Crystal; Symmetry; Theory; Result
Pd₃Au₃InSb; Pm, no. 6; PBEsol; "average distance between Pd and its 12 nearest neighbours 2.884 angstrom; average distance between Au and its 12 nearest neighbours 2.892 angstrom"
Pd₂Pt₆In; Imm2, no. 44; r2SCAN; average distance between Pd and its 12 nearest neighbours 2.802 angstrom
Pd₅Te; C2/m, no. 12; PBEsol; average distance between Pd and its 12 nearest neighbours 2.802 angstrom
Mn₂Fe₄CoNiPd₄; Pmm2, no. 25; PBEsol; average distance between Pd and its 12 nearest neighbours 2.645 angstrom
AgPd5Al; P1; r2SCAN; average distance between Pd and its 12 nearest neighbours 2.771 angstrom
Pd₁₁PtAl₄; Amm2, no. 38; PBEsol; average distance between Pd and its 12 nearest neighbours 2.741 angstrom
Nb₄Pd₅Pt; Amm2, no. 38; r2SCAN; average distance between Pd and its 12 nearest neighbours 2.830 angstrom
Pd3Pt9Al4; Amm2; PBEsol; average distance between Pd and its 12 nearest neighbours 2.738 angstrom